- cubic indium oxide, bromine dopant on an oxygen site, charge +2, spin 1/2, about C1 symmetry, nucleus: In with 6 O at 2.13 to 2.28 Å, 2.28 Å from the atom with the most spin: HSE06 e²Qq/h of ¹¹⁵In 179 MHz, electric field gradient asymmetry parameter 0.27, Voronoi atomic spin population ρ -0.005 electrons, net s-electron spin within the atom's projector augmented-wave sphere -0.002 electrons, local p-channel spin population (PAW-sphere projection) -0.004 electrons, d-projected spin magnetization within the atom's PAW sphere -0.001 electrons